Crystal & Space group & System & Method & Result \\
\hline
L21 Pd₂SnYb & - & - & r2SCAN & K0 111 GPa \\
Cd₃MnS₄ & P4̄3m, #215 & - & r2SCAN+rVV10 & electron effective mass 0.22 m₀ \\
IMgTeTl & P3m1, #156 & - & r2SCAN+rVV10 shifted to the HSE06 gap & calculated blueshift of the absorption onset from the bandgap 0.61 eV; photon energy at which the direct absorption coefficient reaches 10 μm⁻¹ 3.28 eV; direct optical absorption coefficient α at λ = 589 nm 0.00 per μm; theoretical maximum power conversion efficiency of a 0.5 μm thick solar cell from direct absorption 4.1 % \\
Pd₂Ta₅ & I4/mmm, #139 & - & r2SCAN & K0 210 GPa \\
Fe₅GaV₄ & P4/mmm, #123 & - & r2SCAN & heat of formation -0.1 eV/atom \\
InNiScZn & F4̄3m, #216 & - & r2SCAN & wavelength at the reflectance minimum 490 nm; reflectivity at the bottom of the spectral dip 41 % \\
As₂Mo₂O₁₂Sr & P2₁/c, #14 & - & r2SCAN & avg. Bader vol. (Sr) 17.9 Å^3; avg. Bader vol. (Mo) 9.0 Å^3; avg. Bader vol. (As) 7.5 Å^3; avg. Bader vol. (O) 15.0 Å^3 \\
Ba₄Mn₃O₁₂Y & R3̄m, #166 & - & HSE06 & calculated smallest valence-to-conduction band separation at the same k-point 0.37 eV \\
MnPuRuSi₂ & I4̄m2, #119 & - & r2SCAN & avg. Bader vol. (Pu) 19.8 Å^3; avg. Bader vol. (Mn) 12.1 Å^3; avg. Bader vol. (Ru) 19.0 Å^3; avg. Bader vol. (Si) 16.0 Å^3 \\
AlFeOsTa & F4̄3m, #216 & Fe-57 Mossbauer data & r2SCAN & isomeric shift of Fe referred to alpha iron 0.25 mm/s; nuclear quadrupole splitting of Fe 0.00 mm/s \\
Al3CrS6 & R3 & - & HSE06 & calculated energy gap 2.9 eV \\
Mg₃Sb₂ & Fdd2, #43 & - & r2SCAN+rVV10 & shortest Mg–Sb bond length 2.84 Å \\